Calculated properties

formula; symmetry; theory; remark; result
ordered CuGaSe0.5S1.5; C2, monoclinic; r2SCAN; signs depend on the cell's orientation; "e34 coefficient 0.06 C/m²; e36 coefficient 0.01 C/m²"
Na2C2O4N8·3H2O; C2; r2SCAN; signs depend on the cell's orientation; "e14 coefficient 0.05 C/m²; e16 coefficient -0.07 C/m²; e21 coefficient -0.13 C/m²; e22 coefficient 0.02 C/m²; e23 coefficient 0.02 C/m²; e25 coefficient 0.07 C/m²"
AgCu2AsS4; I-42m, tetragonal; r2SCAN; signs depend on the cell's orientation; "e14 coefficient -0.22 C/m²; e36 coefficient -0.09 C/m²"
Mg2ZnSe2S; Cmc21, orthorhombic; r2SCAN; signs depend on the cell's orientation; "e15 coefficient 0.13 C/m²; e24 coefficient 0.12 C/m²; e31 coefficient 0.20 C/m²; e32 coefficient 0.20 C/m²; e33 coefficient -0.46 C/m²"
SrCa3Cu2O6; Cm; r2SCAN and HSE06; signs depend on the cell's orientation; "e11 coefficient -0.14 C/m²; e12 coefficient -0.09 C/m²; e13 coefficient 0.09 C/m²; e15 coefficient -0.03 C/m²; e24 coefficient 0.04 C/m²; e26 coefficient 0.19 C/m²"
BaCoF4; Cc; PBEsol+U; signs depend on the cell's orientation; "e31 coefficient 0.05 C/m²; e32 coefficient 0.12 C/m²; e33 coefficient 0.42 C/m²; e35 coefficient 0.02 C/m²"
NaDyNiWO6; P21; r2SCAN+U and HSE06; signs depend on the cell's orientation; "e34 coefficient 0.50 C/m²; e36 coefficient 0.00 C/m²"
SrTiTeO6; P312, trigonal; r2SCAN; signs depend on the cell's orientation; "e14 coefficient 0.05 C/m²; e22 coefficient -0.01 C/m²"
chalcopyrite Ga0.5Al0.5As; -; r2SCAN; signs depend on the cell's orientation; "e14 coefficient -0.15 C/m²; e36 coefficient -0.15 C/m²"
Ru2As3P; Pm; r2SCAN; signs depend on the cell's orientation; "e31 coefficient -0.08 C/m²; e32 coefficient -0.08 C/m²; e33 coefficient 0.09 C/m²; e35 coefficient 0.04 C/m²"
ZrGeTe3Se; Cmc21, orthorhombic; r2SCAN+rVV10 and r2SCAN; signs depend on the cell's orientation; "e15 coefficient 0.17 C/m²; e24 coefficient 0.22 C/m²; e31 coefficient -0.08 C/m²; e32 coefficient 0.27 C/m²; e33 coefficient 0.14 C/m²"
HgCd2S3; Cc; r2SCAN+rVV10 and r2SCAN; signs depend on the cell's orientation; "e31 coefficient 0.26 C/m²; e32 coefficient 0.28 C/m²; e33 coefficient -0.54 C/m²; e35 coefficient -0.01 C/m²"
ordered Mg0.5Zn0.5Te; Pmn21, orthorhombic; r2SCAN+rVV10 and r2SCAN; signs depend on the cell's orientation; "e15 coefficient -0.06 C/m²; e24 coefficient 0.06 C/m²; e31 coefficient -0.04 C/m²; e32 coefficient 0.05 C/m²; e33 coefficient -0.02 C/m²"
ordered MgSnAs1.5P0.5; C2, monoclinic; r2SCAN+rVV10 and r2SCAN; signs depend on the cell's orientation; "e34 coefficient -0.06 C/m²; e36 coefficient -0.06 C/m²"
Cu2FeSiSe4; I-42m, tetragonal; r2SCAN and PBEsol+U; signs depend on the cell's orientation; "e14 coefficient 0.10 C/m²; e36 coefficient -0.08 C/m²"
Ho3GaS6; Cmc21; r2SCAN; signs depend on the cell's orientation; "e15 coefficient 0.07 C/m²; e24 coefficient -0.02 C/m²; e31 coefficient -0.09 C/m²; e32 coefficient -0.19 C/m²; e33 coefficient 0.13 C/m²"
CaV4O10; Pmm2, orthorhombic; r2SCAN+U and HSE06; signs depend on the cell's orientation; "e15 coefficient 0.06 C/m²; e24 coefficient -0.16 C/m²; e31 coefficient 0.11 C/m²; e32 coefficient -0.05 C/m²; e33 coefficient 0.12 C/m²"
AlAs3O9; Cc; r2SCAN; signs depend on the cell's orientation; "e11 coefficient 0.00 C/m²; e12 coefficient 0.11 C/m²; e13 coefficient 0.01 C/m²; e15 coefficient -0.01 C/m²; e24 coefficient -0.11 C/m²; e26 coefficient 0.06 C/m²"
AgZn3(CO3)4; C2, monoclinic; r2SCAN and HSE06; signs depend on the cell's orientation; "e14 coefficient -0.04 C/m²; e16 coefficient 0.11 C/m²; e21 coefficient 0.17 C/m²; e22 coefficient 0.03 C/m²; e23 coefficient 0.31 C/m²; e25 coefficient -0.10 C/m²"
ZnNi2WO6; R3; r2SCAN+U and HSE06; signs depend on the cell's orientation; "e11 coefficient 0.38 C/m²; e14 coefficient -0.52 C/m²; e15 coefficient -1.22 C/m²; e22 coefficient -0.39 C/m²; e31 coefficient -2.90 C/m²; e33 coefficient -3.02 C/m²"
Ga2AlAsSe3; Cm, monoclinic; r2SCAN+rVV10 and r2SCAN; signs depend on the cell's orientation; "e11 coefficient 0.15 C/m²; e12 coefficient 0.09 C/m²; e13 coefficient -0.02 C/m²; e15 coefficient 0.10 C/m²; e24 coefficient 0.14 C/m²; e26 coefficient 0.11 C/m²"
Pr4Si3S12; R3c; r2SCAN; signs depend on the cell's orientation; "e15 coefficient -0.63 C/m²; e22 coefficient -1.38 C/m²; e31 coefficient 0.14 C/m²; e33 coefficient -0.29 C/m²"
SrCaNiWO6; Pc, monoclinic; r2SCAN+U and HSE06; signs depend on the cell's orientation; "e11 coefficient -0.33 C/m²; e12 coefficient -0.03 C/m²; e13 coefficient 0.19 C/m²; e15 coefficient 0.12 C/m²; e24 coefficient -0.24 C/m²; e26 coefficient -0.05 C/m²"
SrRuIrO6; P312, trigonal; r2SCAN and HSE06; signs depend on the cell's orientation; "e14 coefficient 0.10 C/m²; e22 coefficient -0.29 C/m²"
AgAuCr2Se4; P-6m2; r2SCAN and PBEsol+U; signs depend on the cell's orientation; e22 coefficient 0.03 C/m²
EuHgSnS4; Ama2, orthorhombic; PBEsol+U; signs depend on the cell's orientation; "e15 coefficient -0.05 C/m²; e24 coefficient -0.22 C/m²; e31 coefficient -0.01 C/m²; e32 coefficient -0.36 C/m²; e33 coefficient -0.08 C/m²"
Ca3Ga3SbSi2O14; P321, trigonal; r2SCAN; signs depend on the cell's orientation; "e11 coefficient -0.32 C/m²; e14 coefficient 1.13 C/m²"
ordered Ga0.5Al0.5As0.5P0.5; R3m, rhombohedral; r2SCAN; signs depend on the cell's orientation; "e15 coefficient -0.07 C/m²; e22 coefficient -0.10 C/m²; e31 coefficient -0.07 C/m²; e33 coefficient 0.12 C/m²"
CoSnO3; R3c, rhombohedral; r2SCAN+U and PBEsol+U; signs depend on the cell's orientation; "e15 coefficient 0.11 C/m²; e22 coefficient 0.07 C/m²; e31 coefficient -0.31 C/m²; e33 coefficient -0.45 C/m²"
Ga4SnS7; Pc; r2SCAN; signs depend on the cell's orientation; "e31 coefficient -0.12 C/m²; e32 coefficient 0.11 C/m²; e33 coefficient -0.25 C/m²; e35 coefficient -0.05 C/m²"
YBi2MnO6; P1, triclinic; r2SCAN+U and HSE06; signs depend on the cell's orientation; "e21 coefficient 1.31 C/m²; e22 coefficient 1.65 C/m²; e23 coefficient 0.29 C/m²; e24 coefficient -0.06 C/m²; e25 coefficient 0.18 C/m²; e26 coefficient -0.73 C/m²"
LiCrP2O7; P21, monoclinic; r2SCAN+U and HSE06; signs depend on the cell's orientation; "e14 coefficient 0.09 C/m²; e16 coefficient 0.11 C/m²; e21 coefficient 0.20 C/m²; e22 coefficient 0.23 C/m²; e23 coefficient 0.33 C/m²; e25 coefficient -0.01 C/m²"